Simulation summary

Sb on Si's site near the interface of SiO2 on Si0.75Ge0.25(001) strained to Si, 1.7 Å into the amorphous SiO2 from interface 1, at a site bonded to 4 O | HSE (remark: one site in one model; shallow levels aren't counted; includes a wider rearrangement of the stack) | q(EF = E_VBM), Si0.75Ge0.25 1 e | charge state with the lowest formation energy for EF at the CBM of Si0.75Ge0.25 -1 e
N on Si's site near the interface of pseudomorphic Si0.75Ge0.25 on Si(001), 0.3 Å deep in Si0.75Ge0.25 from interface 1, site coordinated by 1 Ge and 3 Si | TASK (remark: one site in one model; shallow levels aren't counted) | q(EF = E_VBM), Si0.75Ge0.25 0.00 e | charge state with the lowest formation energy for EF at the CBM of Si0.75Ge0.25 -1 e